DFT results

With DFT-r2SCAN, we obtain for K2CeSi3O9 (P63/m) an electric field gradient V_zz at Si of 3.02 ×10²¹ V/m² and a η_Q(Si) of 0.92.
Calculations on Cs2SrCaBi2 (P-4m2) with r2SCAN+rVV10 yield an electric field gradient V_zz at Cs of 0.38 ×10²¹ V/m², a η_Q(Cs) of 0.75, a magnitude of e²qQ/h at the Cs site of 0.031 MHz, a highest-frequency Cs NQR line of 0.006 MHz, an electric field gradient V_zz at Sr of 3.13 ×10²¹ V/m² and a η_Q(Sr) of 0.00.